Simulation summary

With HSE06-D3(BJ)//r2SCAN+rVV10, we obtain for the reaction [C2H3O2]* + Ru(EtCp)(dmpd) → dmpd* + [C2H3O2]Ru(EtCp) (Ru(EtCp)(dmpd) = (2,4-dimethylpentadienyl)(ethylcyclopentadienyl)ruthenium) at a full inhibitor layer of acetic acid (bound by AcOH + OH* → C2H3O2* + H2O; 3.4 per nm²), less one molecule per cell, on amorphous SiO2 with 4.1 OH per nm² (1.45 nm² cell) (remark: not checked against measurements; a higher saddle may lie on the way; from a constrained structure, not a true saddle; one patch of a glass that a learned potential made; the slab has a lower form) a transition-state energy (relative to the separated reactants) of 3.68 eV and an activation barrier (from the adsorbed state) of 4.54 eV.
Calculations on the reaction N-H* + Hf(NMe2)4 → N-Hf(NMe2)3* + HNMe2 (Hf(NMe2)4 = tetrakis(dimethylamido)hafnium) at a full inhibitor layer of benzotriazole (bound by benzotriazole + NH2* → C6H4N3* + NH3; 3.4 per nm²), less one molecule per cell, on a-Si$_3$N$_4$ slab terminated by NH$_2$ (4.3 nm⁻²) and NH (4.3 nm⁻²) (1.16 nm² cell) with rev-vdW-DF2//r2SCAN+rVV10 (remark: not checked against measurements; its edge-sharing tetrahedra may be unusually reactive; one patch of a glass that a learned potential made; the slab has a lower form) yield a transition-state energy (relative to the separated reactants) of 0.86 eV, an activation barrier (from the adsorbed state) of 1.74 eV, a shift of the transition-state energy by the inhibitor (inhibited less uninhibited surface, each at its best site) of 1.49 eV, a reaction energy (from the separated reactants to the adsorbed products) of 0.70 eV and a reaction energy (from the separated reactants to the separated products) of 0.21 eV.